With transition-state theory on rev-vdW-DF2//r2SCAN+rVV10, we obtain for the reaction [C11H19O2]* + Ru(EtCp)2 → EtCp* + [C11H19O2]Ru(EtCp) (Ru(EtCp)2 = bis(ethylcyclopentadienyl)ruthenium) at a full inhibitor layer of 2,2,6,6-tetramethyl-3,5-heptanedione (enol) (bound by Hthd + NH2* → C11H19O2* + NH3; 1.7 per nm²), less one molecule per cell, on a-Si3N4 with 4.3 NH2/nm² and 4.3 NH/nm² (A = 1.16 nm², P = 10 Pa) (remark: not checked against measurements; crowded by its periodic images; from a constrained structure, not a true saddle; its edge-sharing tetrahedra may be unusually reactive; one patch of a glass that a learned potential made; the reference layer relaxed to a lower form; the slab has a lower form; with estimated vibrations) a log10 of the rate constant of the reaction from the adsorbed state in s⁻¹ (250 °C) of -55.8.
With transition-state theory on HSE06-D3(BJ)//r2SCAN+rVV10, we obtain for the reaction O-[C4H12NSi]* + MoCl5 → O-MoCl4* + [C4H12NSi]Cl at a full inhibitor layer of bis(dimethylamino)dimethylsilane (bound by SiMe2(NMe2)2 + H* → SiC4H12N* + C2H7N; 2.1 per nm²) on amorphous SiO2 with 4.1 OH/nm² (A = 1.45 nm², P = 10 Pa) (remark: not checked against measurements; one patch of a glass that a learned potential made; the slab has a lower form; with estimated vibrations) a log10 of the rate constant of the reaction from the adsorbed state in s⁻¹ (400 °C) of -7.1.
With transition-state theory on rev-vdW-DF2//r2SCAN+rVV10, we obtain for the reaction Mo(CO)6 → Mo(CO)5* + CO at a full inhibitor layer of benzotriazole (bound by benzotriazole + OH* → C6H4N3* + H2O; 3.6 per nm²) on amorphous Al2O3 with 7.2 OH/nm² (A = 1.11 nm², P = 10 Pa) (remark: not checked against measurements; from a constrained structure, not a true saddle; one patch of a glass that a learned potential made; the slab has a lower form; with estimated vibrations) a log10 of the rate constant of the reaction from the adsorbed state in s⁻¹ (250 °C) of -46.8.
Calculations on the reaction BuSH → SBu* + H* (by S-H scission; BuSH = butanethiol) on amorphous HfO2 bearing 6.7 fluorine atoms per square nanometer (A = 1.19 nm², P = 10 Pa) with transition-state theory on optB88-vdW//r2SCAN+rVV10 (remark: r2SCAN+rVV10 missed its lab check on sticking probabilities; includes a rearrangement of the surface; one patch of a glass that a learned potential made; the slab has a lower form; with estimated vibrations) yield a log10 of the rate constant of the reaction from the adsorbed state in s⁻¹ (250 °C) of 3.9.